We ran RPBE on r2SCAN geometries on vacancy-assisted osmium migration in zirconium nitride (Fm-3m, no. 225) (at a N lattice site with a paired N vacancy, rich limits bounded by the pure elements or by spontaneously forming vacancies, no competing compounds included) (remark: the same calculation in r2SCAN missed its lab check; diffusion in real samples may be far faster) and found that its Zr-rich activation energy for diffusion via equilibrium vacancies is 2.89 eV and its N-rich activation energy for diffusion via equilibrium vacancies is 4.86 eV.
We ran harmonic transition-state theory on RPBE//rev-vdW-DF2 on the reaction TaI5* → TaI4* + I* on Si-terminated TaSi2(10-12) precovered with 11.8 Si per nm² (1.53 nm² cell) (remark: an adsorbed state may be short-lived; the saddle has no imaginary mode on a rigid slab; may be too fast, as any rise to the separated fragments isn't counted) and found that its log10 of the rate constant of the forward reaction in s⁻¹ at 200 °C is 13.0, its log10 of the rate constant of the forward reaction in s⁻¹ at 300 °C is 12.9 and its log10 of the rate constant of the forward reaction in s⁻¹ at 400 °C is 12.9.